Calculated properties

Formula; Case; Theory; Remark; Intensity-weighted mean harmonic frequency [cm⁻¹]
SiO2(101) (α-cristobalite, 4.9 single silanols/nm²); band of the O-H stretch of weakly hydrogen-bonded OH bonded to Si (3 modes per cell) at the reacting site before the step O-HfBr3* + H2O → O-HfBr2(OH)* + HBr (earlier: HfBr4 binds at O-H and loses Br as HBr), cell covering 1.6 square nanometres; PBEsol; such values missed their lab check in r2SCAN+rVV10; 3582